First-principles data

corundum (Al$_2$O$_3$), chlorine substituting for oxygen complexed with silicon substituting for aluminum, charge +1, spin 1/2, about C1 symmetry, nucleus: O with 3 Al at 1.80 to 1.94 Å, 2.42 Å from the atom with the most spin / HSE06 (remark: this charge is never the stable one) / integrated p spin density inside the atomic PAW sphere: 0.049 electrons